r2SCAN gives NaCd6F12 (R-3, rhombohedral) a CIE L* of 5, a color coordinate a* of 24, a CIELAB b* (+ yellow, − blue) of -7 and a C* (CIELAB color) of 25.